| formula | symmetry | case | method | remark | result | experiment |
|---|---|---|---|---|---|---|
| Ga4C3 | R-3m | - | SOGGA | - | formation energy per atom 0.5 eV per atom | - |
| MnZn2InN | P4/mmm, No. 123 | - | PBEsol+DMFT | - | largest long-lived d-shell local moment in the paramagnetic state 3.226 μ_B; maximum short-time (τ = 0) d-shell moment 3.446 μ_B | - |
| fcc Cu | - | - | DFT-PBEsol | - | density of states within about 0.2 eV of the Fermi energy 0.296 states/eV per atom; mean magnitude of the group velocity on the Fermi surface 10.96 10⁵ m/s; polycrystalline shear modulus in the Voigt-Reuss-Hill approximation 58.58 GPa; Hill Young's modulus EH 157.1 GPa; elastic tensor component C11 204.4 GPa; elastic tensor component C12 144.6 GPa | shear modulus 48.3 GPa (293 K, 99.9% purity), Young's modulus 117 GPa (bulk material), C11 168 GPa (fcc, single crystal, 298 K), C12 122.5 GPa (fcc, single crystal, 298 K) |
| Cs3YF6 | Fm-3m, No. 225 | - | DFT-HSE06 | - | average electron effective mass 0.47 mₑ | - |
| ordered AlP0.5As0.25Sb0.25 | P3m1, No. 156 | - | DFT-r2SCAN | - | cell volume per atom 23 Å³/atom | - |
| orthorhombic Mo2C | - | +1.5% (100) biaxial strain, out-of-plane dimension fixed | DFT-HSE06 | - | theoretical band gap 0.0 eV | unstrained Mo2C (alpha-Mo2C, orthorhombic, Pbcn): band gap 0 eV (a metal, no gap) |
| FeSbO4 | I4_1md, No. 109 | biaxially strained by +2.4% in the (001) plane | DFT-HSE06 | - | net spin moment 0.0 μB per atom | - |
| ordered Al4.5In1.5N | P-3m1, No. 164 | - | PET-MAD-S 1.6 (machine-learned potential) | - | formation energy per atom 0.0 eV per atom | - |
| Sc2Au2Cd3 | R-3m, No. 166 | - | LAK | - | density of states within about 0.2 eV of the Fermi energy 0.418 states/eV per atom | - |
| ZrP2O6H2 | P-3m1, No. 164 | biaxially strained by -1.6% in the (0001) plane | HLE17 | doubtful | average electron effective mass 1.67 mₑ | - |
| TiRuAl2 | F-43m, No. 216 | biaxially strained by +2.25% in the (111) plane | vdW-DF-C09 | - | theoretical minimum vertical band gap 0.433 eV | - |
| Mg6CuGa2 | P-62m, No. 189 | - | DFT-r2SCAN | - | length of lattice vector a 7.737 Å; c-axis length 3.286 Å; ρ_calc 3.401 g/cm³; mean distance to the closest neighbouring atom 2.783 Å | - |
| CoPt7Ge4 | Pm, No. 6 | biaxially strained by +1% in the (001) plane | DFT-PBEsol | - | first-shell Pt bond distance (max.) 3.259 Å; strain along the (001) plane normal -1.306 % | - |
| PdAu5Cu4 | Cmmm | - | EAM (force field) | - | polycrystalline shear modulus in the Voigt-Reuss-Hill approximation 35.03 GPa; Hill Young's modulus EH 97.04 GPa; polycrystalline Poisson's ratio ν (Hill average) 0.385; longitudinal acoustic velocity (polycrystalline average) 3.516 km s⁻¹; polycrystalline transverse sound velocity 1.521 km s⁻¹; elastic-constant Debye temperature TD 208.6 K | - |
| Ca3YNP2 | Immm, No. 71 | lattice parameters set to Ca3LaNP2 values | HSEsol | - | theoretical band gap 1.4 eV | - |
| CH3GeNO | Pnma, No. 62 | external pressure of 4 GPa | HSE06+D3 | - | cell volume per atom 10 Å³/atom | - |